one Nb atom on a free-standing 1H-MoTe$_{2}$ sheet with an O impurity on one Te site of the upper surface, at the transition state for crossing the sheet | r2SCAN+rVV10 (remark: the spin state depends on the k-mesh; the top is a crossing of two electronic states) | Hirshfeld atomic spin moment, Nb 2.26 Bohr magnetons | N↑ − N↓ 5 Bohr magnetons